DFT-r2SCAN gives the Pt-Pd-Cu compound PtPd14Cu (#38) a density of electronic states g(E) within roughly 0.4 eV on either side of the Fermi level of 1.586 states/eV per atom.
AM05 predicts that SnGe8C (#8) has a density of electronic states g(E) within roughly 0.4 eV on either side of the Fermi level of 0.129 states/eV per atom.
DFT-r2SCAN gives GeSi3C3Sn (#156) a density of electronic states g(E) within roughly 0.4 eV on either side of the Fermi level of 0.116 states/eV per atom.
DFT-r2SCAN predicts that a Ga-on-Sn substitution in Ti-Rh-Co-Sn compound TiRhCoSn (#216) (on 1 of 8 sublattice sites) (remark: not the ground state) has a density of electronic states g(E) within roughly 0.4 eV on either side of the Fermi level of 0.266 states/eV per atom, a degree of spin polarisation around EF of 82.02 %, a net μ_spin per cell of 15 μ_B and a maximum local spin moment of 1.614 μ_B.
vdW-DF gives a neutral Sr vacancy in Sr2IrZn7 (P-4m2) (30-atom cell) a density of electronic states g(E) within roughly 0.4 eV on either side of the Fermi level of 0.483 states/eV per atom.
DFT-PBEsol gives C substituting for N (site 3 of 3) in AlB3N3As (Pm) (1 in 12) a density of electronic states g(E) within roughly 0.4 eV on either side of the Fermi level of 0.106 states/eV per atom.
DFT-r2SCAN gives Ba2Zn3HgAl2Ge2 (#5) a density of electronic states g(E) within roughly 0.4 eV on either side of the Fermi level of 0.301 states/eV per atom and a mixing energy relative to BaZn2AlGe and BaHg2AlGe in the Imm2 structure of -16.71 meV/atom.
DFT (LDA) predicts that lanthanum yttrium arsenide (La5YAs6) (#12) has a density of electronic states g(E) within roughly 0.4 eV on either side of the Fermi level of 0.168 states/eV per atom.
HSEsol predicts that a Zn-on-Al substitution (next to 2 Al, 4 B and 8 Fe) in iron aluminum boride (Fe4Al3B2) (#123) (on 1 of 12 sublattice sites) has a density of electronic states g(E) within roughly 0.4 eV on either side of the Fermi level of 0.220 states/eV per atom.
DFT-r2SCAN predicts that a neutral Al monovacancy in La-Zn-Al compound LaZnAl (#62) (24 atoms/cell) has a density of electronic states g(E) within roughly 0.4 eV on either side of the Fermi level of 0.571 states/eV per atom.
DFT-HSE06 gives zirconium cobalt silicide (ZrCoSi2) (#71) a density of electronic states g(E) within roughly 0.4 eV on either side of the Fermi level of 0.262 states/eV per atom.
DFT-HSE06 gives TaVGe (Imma) a density of electronic states g(E) within roughly 0.4 eV on either side of the Fermi level of 0.440 states/eV per atom.
DFT-r2SCAN gives the neutral Ba self-interstitial in barium gallium silicide (Ba2Ga3Si) (#187) (24 atoms/cell) a density of electronic states g(E) within roughly 0.4 eV on either side of the Fermi level of 0.427 states/eV per atom.
HISS gives a neutral Zn monovacancy (site 3 of 3) in Zr-Pt-Zn compound ZrPt6Zn5 (#12) (36 atoms/cell) (remark: doubtful) a density of electronic states g(E) within roughly 0.4 eV on either side of the Fermi level of 0.202 states/eV per atom.
DFT-HSE06 predicts that a neutral H interstitial in VF3 (Pm-3m) (32-atom cell) has a density of electronic states g(E) within roughly 0.4 eV on either side of the Fermi level of 0.000 states/eV per atom, a net μ_spin per cell of 15 μ_B and a maximum local spin moment of 1.654 μ_B.
DFT-r2SCAN gives a neutral Pd monovacancy (14-fold site) in Pd-Au-In compound Pd3Au2In2 (#166) (28 atoms/cell) a density of electronic states g(E) within roughly 0.4 eV on either side of the Fermi level of 0.334 states/eV per atom.
DFT-PBEsol predicts that BaPdSnSi2 (I4mm) has a density of electronic states g(E) within roughly 0.4 eV on either side of the Fermi level of 0.340 states/eV per atom.
HSE12 predicts that the Sr-Pd-Ni-Zn compound SrPdNiZn (#160) has a density of electronic states g(E) within roughly 0.4 eV on either side of the Fermi level of 0.296 states/eV per atom.
TM gives V substituting for Ir in IrO2 (P42/mnm) (1 in 8) (remark: doubtful: the run may have ended in a false, metastable or unconverged electronic or spin state) a density of electronic states g(E) within roughly 0.4 eV on either side of the Fermi level of 0.510 states/eV per atom, a net μ_spin per cell of 0.001 μ_B and a maximum local spin moment of 0.001 μ_B.
DFT (LDA) predicts that the Pt-Ni-Al compound Pt6Ni5Al (#12) has a density of electronic states g(E) within roughly 0.4 eV on either side of the Fermi level of 1.423 states/eV per atom, a degree of spin polarisation around EF of -29.67 % and a maximum local spin moment of 0.569 μ_B.
DFT-PBEsol predicts that a Cd-on-Au substitution in Ti-Co-Au compound Ti3Co2Au3 (#189) (on 1 of 9 sublattice sites) has a density of electronic states g(E) within roughly 0.4 eV on either side of the Fermi level of 0.727 states/eV per atom.
DFT-HSE06 gives A15 Ta3Au a density of electronic states g(E) within roughly 0.4 eV on either side of the Fermi level of 0.905 states/eV per atom.
HISS gives Mn substituting for Ti (5-fold site) in Ti2Ge (P4/nmm) (1 in 16) (remark: doubtful: the cell isn't fully relaxed) a density of electronic states g(E) within roughly 0.4 eV on either side of the Fermi level of 0.260 states/eV per atom, a degree of spin polarisation around EF of -11.79 %, a net μ_spin per cell of 6.933 μ_B and a maximum local spin moment of 4.362 μ_B.
OFR2 predicts that a Sn-on-Mg substitution in Mg-Zr-Rh-Zn compound MgZrRhZn (#216) (on 1 of 8 sublattice sites) has a density of electronic states g(E) within roughly 0.4 eV on either side of the Fermi level of 0.590 states/eV per atom.